Calculated properties

crystal	case	functional	remark	result
baddeleyite (ZrO$_2$)	Ga replacing Zr (Ga$_{\mathrm{Zr}}$), charge +2, spin 3/2, about C1 symmetry, nucleus: Ga with 5 O at 1.87 to 2.17 Å, part of the defect, 2.17 Å from the atom with the most spin	PBEsol on HSE06 geometries	a lower, rearranged state exists; the isotropic part lacks core polarization	isotropic ⁶⁹Ga hyperfine coupling a -28.8 MHz; axial ⁶⁹Ga hyperfine coupling b (A∥ = a + 2b) 0.49 MHz
non-crystalline In-Zn oxide of metal composition In:Zn = 1:1	O atom (bonded to 3 In and 1 Zn; 3.93 Å from the defect) at interstitial H (charge -1; as H on metal; nearest metals In at 1.8 Å, In at 1.9 Å, Zn at 2.9 Å, Zn at 3.0 Å and Zn at 3.2 Å)	r2SCAN	not checked against measurements; a learned potential made the glass; usually not the lowest form at this charge; without the cell's charged background, about 0.2 eV higher per unit of positive charge; with the core hole its sign may differ	initial-state O 1s binding-energy shift (relative to its element's mean in the defect-free film) 0.14 eV; initial-state O 1s binding-energy shift (relative to the same atom without the defect) -0.12 eV
*CH$_3$CH$_2$I → *CH$_2$CH$_2$I + *H on CH$_2$CHCHCH$_2$*-precovered Ru(0001), 2.0 CH$_2$CHCHCH$_2$* nm⁻²	A = 1.02 nm²	optB88-vdW//rev-vdW-DF2	the same calculation in rev-vdW-DF2 missed its lab check on clean surfaces' barriers; the saddle is mainly another motion than the bond's breaking; further bonds break past the saddle; the top lies below the separated reactants or products	activation barrier from the adsorbed reactant 0.18 eV
oxygen interstitial near the interface between orthorhombic Hf$_{0.5}$Zr$_{0.5}$O$_2$(100) and amorphous SiO$_2$	1.2 Å from interface 1 on the a-SiO$_2$ side, q = +2: 1 O + 1 Si neighbours, q = -2: 1 Hf + 1 Si neighbours	HISS	one site in one model; a metastable level in HSE06; not converged with the cell's size; the same calculation in HSE06 missed its lab check	transition level above valence band of orthorhombic Hf0.5Zr0.5O2 (-1/-2) 2.60 eV
amorphous InGaZnO4 of low density (4.75 g/cm³)	O atom (bonded to 1 In and 2 Ga; to 2 Ga and 1 Zn without the defect; 2.61 Å from the defect) at an O vacancy holding two H (charge 0; as two H on metals; the missing O was bonded to 2 In, 1 Ga and 1 Zn; nearest metals In at 2.0 Å, Ga at 2.3 Å, Zn at 2.6 Å, In at 2.6 Å and Zn at 3.5 Å)	r2SCAN	such values missed their lab check; a learned potential made the glass; includes a lasting rearrangement of the glass	quadrupole coupling C_Q of ¹⁷O 5.19 MHz; field-gradient asymmetry η 0.44
2-electron reduction of aqueous [TeO$_2$F$_2$(OH)$_2$]²⁻, with uptake of 2 H⁺, to [TeO$_2$F$_2$]²⁻ and 2 H$_2$O	-	DLPNO-CCSD(T)/CBS//B3LYP-D4 plus ωB97M-V/SMD solvation with no outer waters	the same calculation in ωB97M-V/SMD missed its lab check; the method's mean absolute error on like measurements is 0.29 V	standard reduction potential vs SHE 1.08 V
amorphous 1:1:4 indium-gallium-zinc oxide	O atom (of those within 4 Å) whose 1s level changes most at an O vacancy (charge 0)	r2SCAN with half a core hole	such values missed their lab check; a learned potential made the glass; some sites may ionize in a larger cell; some sites include a lasting rearrangement of the glass	shift of the onset of the O K-edge absorption (relative to the same atom without the defect, highest of 25 sites) 0.82 eV; scatter (1σ) of the shift of the onset of the O K-edge absorption (over 25 sites) 0.39 eV; shift of the onset of the O K-edge absorption (relative to the same atom without the defect, mean over the 5 sites where it's bonded to 1 Ga and 3 Zn) -0.24 eV; shift of the onset of the O K-edge absorption (relative to the same atom without the defect, mean over the 3 sites where it's bonded to 2 In and 2 Zn) -0.15 eV; shift of the onset of the O K-edge absorption (relative to the same atom without the defect, mean over the 3 sites where it's bonded to 1 In, 1 Ga and 2 Zn) -0.22 eV; shift of the onset of the O K-edge absorption (relative to the same atom without the defect, mean over the 5 sites where it's bonded to 4 Zn) -0.40 eV
amorphous 2:1:3 indium-gallium-zinc oxide	Ga atom (bonded to 5 O; 3.47 Å from the defect) at interstitial H (charge +1; as a hydroxyl; nearest metals Zn at 2.3 Å, Zn at 2.5 Å, Zn at 2.5 Å, Zn at 2.6 Å and Ga at 2.8 Å)	r2SCAN	such values missed their lab check; a learned potential made the glass	quadrupole coupling C_Q of ⁷¹Ga 18.9 MHz; field-gradient asymmetry η 0.54